DFT results

- TiSn₂S₆ (space group #12), sheet, 1-layer: r²SCAN+D3(BJ) energy of cleavage 0.31 J m⁻²